First-principles data

## trigonal CsIO6Sn [P312]
DFT-PBEsol results
remark: doubtful
orientationally averaged effective hole mass (harmonic average): 3.790 m_e